First-principles data

Calculations on the reaction NiCl2* + Si* → NiCl* + SiCl* on Ni/Si-terminated NiSi(111) precovered with 2.6 Si per nm² (1.16 nm² cell) with rev-vdW-DF2 yield a nickel-chlorine distance in the activated complex (bond being broken) of 2.25 Å, a Cl-Si separation at the saddle point for the nascent bond of 3.25 Å, a TS imaginary mode frequency with a frozen slab (absolute value) of 50 cm-1, a total net Bader charge of the adsorbed species in the TS geometry of -0.99 e and a change in forward activation energy on including zero-point energy of -0.01 eV.